Be (P6₃/mmc, #194), under +3.6% shear between [0001] and [112̄0]
functional: GGA-PBEsol
resistivity at 300 K: 4 μΩ cm
expt.: unstrained Be (α hcp, P63/mmc): resistivity 4 μΩ cm (293 K)